First-principles data

Compound; Space group; System; Method; Result
LaAg₂; #74; -; r2SCAN; average volume per atom 24.4 Å³ per atom
Ba₂ZnGa; #11; (10-3) facet; r2SCAN; surface energy σ 0.49 J m⁻²